Calculated properties

Formula; System; Method; Remark; Harmonic frequency ω [1/cm]; Anharmonic frequency (Morse estimate) [1/cm]; Harmonic frequency ω of the deuterated analog (D for H) [1/cm]
otherwise hydrogen-saturated 2×1 silicon (001) surface; band of the Ge-H stretch of GeH bonded to Ge and two Si (one mode per cell) at the reacting site after the step AsH3(g) → AsH2* + H* (at the two atoms of one dimer (bare Ge and bare Ge)), 2.4 nm² cell; r²SCAN+rVV10; the product may have lower forms; 2062; 1981; 1468